DFT results

Zr₂SrPbO₆ [#123]
functional: BLYP
remark: doubtful
mean electron effective mass: 0.88 electron masses

SnMoO5 [P21/m], +1.6% biaxial strain in the (001) plane, other dimensions held
functional: rev-vdW-DF2
remark: doubtful: the k-points may have missed a band edge, or a crossing of bands
mean electron effective mass: 2.80 electron masses

Pd3Nb2S8 [Pbam]
functional: BLYP
remark: doubtful
mean electron effective mass: 0.73 electron masses

ZnCd₄S₃Se₂ [#160], +2.4% biaxial strain in the (0001) plane, other dimensions held
functional: r2SCAN meta-GGA
mean electron effective mass: 0.12 electron masses

V₂YLaO₈ [#119]
functional: DFT (PBEsol)
mean electron effective mass: 1.16 electron masses

BaSnZr2O6 [Pmm2]
functional: DFT-LDA
mean electron effective mass: 0.76 electron masses

As₄Se₄BrClI₂, sheet, +2.25% uniaxial strain along a shortest lattice vector
functional: DFT (PBEsol)
remark: doubtful: the k-points may have missed a band edge, or a crossing of bands
mean electron effective mass: 0.23 electron masses

AlScLa₂O₆ [#123]
functional: DFT (PBE)
mean electron effective mass: 0.64 electron masses

Zn₃Cd₄BeSe₈ [#6]
functional: r2SCAN+D4
mean electron effective mass: 0.14 electron masses

MgZn3O4 [P3m1], -2.25% biaxial strain in the (10-10) plane
functional: DFT (PBE)
mean electron effective mass: 0.20 electron masses

CrPS₄ [#12], -2.25% biaxial strain in the (001) plane
functional: DFT-LDA
remark: doubtful
mean electron effective mass: 0.50 electron masses

ordered Zr₀.₅Ti₀.₅O₂ [#119], +2% biaxial strain in the (001) plane, other dimensions held
functional: r2SCAN meta-GGA
mean electron effective mass: 0.85 electron masses

WO₂Br₂ [#51]
functional: rev-vdW-DF2
remark: doubtful
mean electron effective mass: 0.38 electron masses

HfSi3O8 [C2], +0.8% uniaxial strain along [001]
functional: WC
mean electron effective mass: 0.73 electron masses

MoWSSe₃ [#156], -0.75% biaxial strain in the (0001) plane
functional: PBE+D3(BJ)
mean electron effective mass: 0.48 electron masses

anatase HfO₂
functional: SCAN
mean electron effective mass: 0.60 electron masses

MgSiO₃ perovskite, +0.75% uniaxial strain along [100]
functional: DFT (PBEsol)
mean electron effective mass: 0.43 electron masses

cubic perovskite NbKO₃
functional: WC
mean electron effective mass: 0.38 electron masses

rhombohedral perovskite GaLaO₃, +1.5% uniaxial strain along [0001]
functional: DFT (PBE)
mean electron effective mass: 0.46 electron masses

ordered Sn₀.₅Si₀.₅O₂ [#109], +1.2% biaxial strain in the (001) plane
functional: r2SCAN+rVV10
mean electron effective mass: 0.30 electron masses

wurtzite CdSe
functional: DFT (PBEsol)
mean electron effective mass: 0.04 electron masses
measured: electron mass 0.13 m_e (wurtzite, 300 K)

AlCsS₂ [#227]
functional: WC
mean electron effective mass: 0.32 electron masses

ordered WSe₁.₅S₀.₅, sheet
functional: DFT (PBEsol)
remark: doubtful
mean electron effective mass: 0.45 electron masses

NiPt₃Hf₄Ge₄ [#160], on the lattice of Ti4Pt3NiGe4
functional: optB88-vdW
mean electron effective mass: 1.17 electron masses

ordered HfS₀.₅Se₁.₅ [#164], P-3m1 order with 25% unlike pairs
functional: PBE+D3(BJ)
remark: doubtful: the gap is so narrow that the bands may be inverted
mean electron effective mass: 0.44 electron masses

Pb2GaSbO6 [P4/mmm]
functional: DFT (PBEsol)
mean electron effective mass: 0.22 electron masses

InAlO3 [R-3c]
functional: DFT (PBE)
mean electron effective mass: 0.27 electron masses

Ga₂InPAs₂ [#44]
functional: r2SCAN meta-GGA
mean electron effective mass: 0.06 electron masses

ordered Mg₀.₁₂₅Zn₀.₈₇₅O [#6], +0.8% uniaxial strain along [010]
functional: DFT (PBE)
mean electron effective mass: 0.17 electron masses

thortveitite-type Cd₂As₂O₇
functional: PBE+D3(BJ)
mean electron effective mass: 0.27 electron masses

GaTlSeTe [#69]
functional: PW91
mean electron effective mass: 0.53 electron masses

Pb₂Se₂VO₈Cl [#4], +2.25% shear strain between [010] and [100]
functional: r2SCAN meta-GGA
remark: doubtful
mean electron effective mass: 1.91 electron masses